Calculated properties

Q: What does rev-vdW-DF2 give for the band of the O-H stretch of weakly hydrogen-bonded OH bonded to Si (the lower in wavenumber of 2 such; 3 modes per cell) at the reacting site before the step O-SiMe3* + Al2Me6 → O-Al2Me5* + SiMe4 (earlier: SiMe3(NMe2) binds at O-H and loses NMe2 as HNMe2) on α-cristobalite SiO2(101) with 4.9 single silanols per nm² (1.6 nm² cell) (remark: such values missed their lab check in r2SCAN+rVV10)?
A: The intensity-weighted ⟨ν̃_harm⟩ is 3535 1/cm.